DFT results

crystal, space group, functional, result
Ni7GaSb2, I4/mmm, r²SCAN, 3d-projected electron count per Ni site in the occupied bands 8.9; centroid of the occupied Ni 3d PDOS (E_F = 0) -1.79 eV; 4s-projected electron count per Ga site in the occupied bands 1.3; centroid of the occupied Ga 4s PDOS (E_F = 0) -7.68 eV; 4p-projected electron count per Ga site in the occupied bands 2.6; centroid of the occupied Ga 4p PDOS (E_F = 0) -4.17 eV
Hf7Co2Bi2, Imm2, r²SCAN, 5d-projected electron count per Hf site in the occupied bands 3.0; centroid of the occupied Hf 5d PDOS (E_F = 0) -1.98 eV; 3d-projected electron count per Co site in the occupied bands 7.9; centroid of the occupied Co 3d PDOS (E_F = 0) -2.20 eV; 6s-projected electron count per Bi site in the occupied bands 1.6; centroid of the occupied Bi 6s PDOS (E_F = 0) -11.78 eV
LiH2PO4, Pna21, r²SCAN, 1s-projected electron count per H site in the occupied bands 0.4; mean energy of the filled hydrogen 1s states measured from the valence band edge -7.42 eV; 3p-projected electron count per P site in the occupied bands 1.1; mean energy of the filled phosphorus 3p states measured from the valence band edge -5.04 eV; 2p-projected electron count per O site in the occupied bands 5.1; mean energy of the filled oxygen 2p states measured from the valence band edge -2.75 eV
Ca3CuAl3Sn2, P-62m, r²SCAN, 3d-projected electron count per Cu site in the occupied bands 9.7; centroid of the occupied Cu 3d PDOS (E_F = 0) -3.31 eV; 3p-projected electron count per Al site in the occupied bands 2.5; centroid of the occupied Al 3p PDOS (E_F = 0) -2.94 eV; 5s-projected electron count per Sn site in the occupied bands 1.5; centroid of the occupied Sn 5s PDOS (E_F = 0) -7.46 eV